Interstitial Mg in zinc-blende InAs [F-43m] was studied in r²SCAN+rVV10 with HSE06 band edges + a hydrogenic model with r²SCAN's band mass (remark: a lower state may be missing; spin-orbit coupling matters here, and is left out; this method missed its lab check), where its (+2/+1) defect level above the top of the valence band equals 0.41 eV, its (+2/+1) defect level below the bottom of the conduction band equals 0.01 eV, its (+1/0) defect level above the top of the valence band equals 0.42 eV and its (+1/0) defect level below the bottom of the conduction band equals 0.00 eV. Within ωB97M-V//r²SCAN+rVV10, F2 on the monoclinic HfO2(-111) facet, hydroxylated with 2.3 terminal and 2.3 bridging OH per nm² and carrying 2.3 H2O per nm² (coverage 0.76 per nm², reacted: split into 2 × F (on Hf), 1 F-F bond opened) (remark: not checked against measurements; other products may be lower) is found to have a reactive adsorption energy from the gas (negative if exothermic) of -3.90 eV.